Computed values

Compound	Case	Method	Remark	Lowest harmonic frequency in the band [cm^-1]	Maximum harmonic wavenumber among the band's modes [cm^-1]
α-cristobalite SiO2(101) with 4.9 single silanols per nm²	band of the rock of CH3 bonded to C (mixed with the C-C stretch of CH3 bonded to C; 2 modes per cell) at the reacting site before the step O-Ru(EtCp)* + N2H4 → O-Ru(NHNH2)* + EtCpH (earlier: Ru(EtCp)(dmpd) binds at O-H and loses dmpd as Hdmpd; dmpd = 2,4-dimethylpentadienyl), 1.6 nm² cell	r2SCAN+rVV10	such values missed their lab check in r2SCAN+rVV10	1072	1095